Calculated properties

## amorphous HfO2 with 6.7 OH per 100 Å² of surface, H2O adsorbed on a full inhibitor layer of trimethoxy(phenyl)silane (bound by SiPh(OMe)3 + H* → SiC8H11O2* + CH4O; 2.5 per nm²), simulation cell cross-section 1.19 nm²
r2SCAN+rVV10 results
remark: one patch of a glass that a learned potential made
shortest distance from the molecule's O to the surface's Hf: 2.44 Å
shortest distance from the molecule's H to the surface's O: 1.99 Å
Bader charge of the adsorbate: 0.01 e